RhF$_{6}$* + B* → RhF$_{5}$* + BF* on Rh(111) (23.8 B/nm² precoverage) (1.01 nm² cell) was studied in optB88-vdW//rev-vdW-DF2 (remark: the same calculation in rev-vdW-DF2 missed its lab check on clean surfaces' barriers; the layer has a lower arrangement that the search missed; the barrier may be too high, as the path starts above the reactants' lowest state; the surface itself rearranges; the layer rearranges into a lower form than its reference; only an estimate, as no saddle converged; further bonds break past the saddle), where its change in apparent activation energy relative to the clean surface, both measured from the gas phase equals -2.44 eV.

Within rev-vdW-DF2//r2SCAN+rVV10, the reaction HCl(g) → Cl(surface) + 1/2 H2(g) on initially bare Ru(10-10), after adsorbing 13.1 Cl per nm² (0.92 nm² cell) (remark: r2SCAN+rVV10 missed its lab check; a rebuilt layer, which a real surface needn't reach; r2SCAN+rVV10's magnetism here may be an artefact) is found to have a cumulative average reaction energy up to this coverage, starting from zero of -0.84 eV.

The $\mathrm{N_{O}}$–$\mathrm{C_{Si}}$ pair in quartz (silica) (space group P3$_{2}$21, no. 154) (in its lowest form at each charge) was studied in hybrid DFT (HSE06) (remark: the supercell may bias an open shell's anisotropy; not checked against measurements), where its ΔE$_{f}$ (q = 0) at a hydrostatic volume change ΔV/V$_{0}$ = -1.5% equals -96 meV, its ΔE$_{f}$ (q = 0) at a hydrostatic volume change ΔV/V$_{0}$ = +1.5% equals 100 meV, its strain-induced shift in formation energy under -2% in-plane biaxial strain on (001), charge state q = 0 equals -212 meV, its strain-induced shift in formation energy under +2% in-plane biaxial strain on (001), charge state q = 0 equals 234 meV, its E$_{form}$(ε = -1%) − E$_{form}$(ε = 0), uniaxial σ ∥ [100], q = 0, lowest-energy orientation equals -74 meV and its E$_{form}$(ε = +1%) − E$_{form}$(ε = 0), uniaxial σ ∥ [100], q = 0, lowest-energy orientation equals 23 meV.

Within r2SCAN+rVV10, the etch step (*Ge)SiH2Cl + HF(g) → *GeH + SiH2ClF(g) (HF breaking the last Si-Ge back bond) on (111) surface of germanium with every outermost atom terminated by a single hydrogen atom (1.25 nm² cell) is found to have a length of the newly formed Ge–H bond in the product of 1.54 Å.